[r2SCAN+SOC] Sb4Zr3 (I4/mmm), Hf_Zr defect (14-fold site), site fraction 1/15: electronic density of states near the Fermi level (within about 0.4 eV) = 0.465 states/eV per atom
[DFT-HSE06] Cu2Rb2S4Ti (P42/mcm), Sb_Ti defect, site fraction 1/4: calculated ε(lowest unoccupied) − ε(highest occupied) = 0.000 eV
[r2SCAN+SOC] Ir2VZn (P4/mmm), (110) surface, 5.9 Å thick (remark: doubtful): electronic density of states near the Fermi level (within about 0.2 eV) = 0.887 states/eV per atom
[DFT-r2SCAN] Ge2MoSi4Ta2 (C2), (001) surface, 6.6 Å thick: nearest-neighbor distance averaged over all atoms = 2.556 Å, separation of the film's two opposite outermost atomic planes = 4.793 Å, shortest interatomic contact = 2.517 Å
[DFT-HSE06] BrHIn (C2/m), (001) surface, 13.4 Å thick (remark: doubtful: it includes the strain energy of another functional's geometry): surface energy γ = 0.1 J/m²
[BEEF-vdW] LaOSe2Te (P4/nmm): electronic density of states near the Fermi level (within about 0.2 eV) = 0.157 states/eV per atom
[DFT-r2SCAN] AsCs2K2Mg4Sb3 (I4mm): electron band mass = 0.19 m₀
[DFT (LDA)] AgCuInMg (F-43m), (110) surface, 9.2 Å thick (remark: doubtful: the cells may differ in a second way, such as a distortion that only some of them made, so their differences needn't come from the stated change): vacuum work function = 4.4 eV
[GAM] KPZn (P63/mmc): calculated width of the largest electronic gap close to EF = 1.071 eV, calculated ε(lowest unoccupied) − ε(highest occupied) = 1.071 eV
[DFT (LDA)] Ag3AsS4 (I-42m), Se_S defect, site fraction 1/32 (remark: doubtful: it includes the strain energy of another functional's geometry): substitution energy E_sub = 0.3 eV
[PET-OMAD-S (machine-learned potential)] Ge3Pd6Sr2 (P31m), Zr_Sr defect, site fraction 1/6: substitution energy E_sub = 0.4 eV
[PET-MAD-S 1.6 (machine-learned potential)] BiSc2Se (R-3m) (remark: without LO-TO splitting): highest Γ-point phonon frequency = 213 cm-1
[r2SCAN0] RbKMg2H6 (P4/mmm), neutral H vacancy (site 2 of 3), 40-atom cell: calculated width of the largest electronic gap close to EF = 2.284 eV, calculated ε(lowest unoccupied) − ε(highest occupied) = 2.042 eV, net μ_spin per cell = 1 Bohr magnetons, largest local magnetic moment (spin contribution) = 0.027 Bohr magnetons
[GAM] P4Sn3 (R-3m) (remark: doubtful: it includes the strain energy of another functional's geometry): ΔEf = 0.2 eV/atom
[DFT-r2SCAN] Ag4BiCa (F-43m): cell volume per atom = 21 Å3/atom
[DFT-PBEsol] Cs2TlMnCl6 (Fm-3m), (110) surface, 14.9 Å film: electronic density of states near the Fermi level (within about 0.2 eV) = 0.192 states/eV per atom, degree of spin polarisation around EF = 100 %, largest local magnetic moment (spin contribution) = 3.961 Bohr magnetons